* O vacancy near the interface of amorphous SiO<sub>2</sub> on one-layer MoS<sub>2</sub>, 4.5 Å into the amorphous SiO2 from interface 1, total charge 0, reaction: Si-Si + H2O → Si-OH + H-Si: r2SCAN+rVV10 (remark: one path at one site in one model; may include a change elsewhere in the stack; the products have a lower arrangement; not checked against measurements) energy of the final state with respect to the neutral site plus free H<sub>2</sub>O -1.30 eV